Simulation summary

am-InGaZnO4, In atom (bonded to 5 O; 2.22 Å from the defect) at an O vacancy (charge +2; the missing O was bonded to 3 In; nearest metals In at 2.1 Å, In at 2.2 Å, In at 2.2 Å, Zn at 3.0 Å and In at 3.2 Å) by HSE06 on r2SCAN geometries (remark: such values missed their lab check, which had only other elements; a learned potential made the glass; the sign means little, as η is near 1) => ¹¹⁵In NMR quadrupolar coupling parameter C_Q 244 MHz